A C atom (in C7H6O; bonded to H, O and C, and to Si of the surface) of reacted benzaldehyde (inserted into a surface Si-Si bond) on chlorine-passivated Si(100)-2×1 surface with a single Cl on every dimer atom (surface coverage 0.85 nm⁻²) was studied in HSE06 ΔSCF on r2SCAN+rVV10 geometries (remark: not checked against measurements; other products may be lower), where its core-level C 1s binding-energy shift (relative to C bonded to H, O and C in gaseous benzaldehyde) equals -2.15 eV.